Simulation summary

Crystal & Symmetry & Functional & Remark & Result \\
\hline
CaCH2O3Cl & C2/m & DFT-PBEsol & doubtful & hole eff. mass (directional harmonic avg.) 2.790 m_0 \\
NbMo3 & Cmmm & DFT-PBEsol & - & bulk modulus B0 255 GPa \\